According to r²SCAN + spin-orbit coupling, δ-Al₃Ni₂ (remark: not checked against measurements) has a ballistic conductance per area (across the (0001) plane) of 0.414 ×10¹⁵ S/m², a ballistic conductance per area (across the (10-10) plane) of 0.568 ×10¹⁵ S/m², a ballistic conductance per area (across the (11-20) plane) of 0.563 ×10¹⁵ S/m², a ballistic conductance per area (across the (10-11) plane) of 0.535 ×10¹⁵ S/m² and a ballistic conductance per area (mean over all planes) of 0.525 ×10¹⁵ S/m².
According to r²SCAN on HSE06 geometries, Mn_Si in c-Si (charge +1, spin 1, about Td symmetry, nucleus: Si with 4 Si at 2.36 Å, 5.95 Å from the atom with the most spin, mean of 12 alike) (remark: may be spin-contaminated; the isotropic part lacks core polarization) has an isotropic ²⁹Si hyperfine coupling a of 3.47 MHz and an axial ²⁹Si hyperfine coupling b (A∥ = a + 2b) of 1.34 MHz.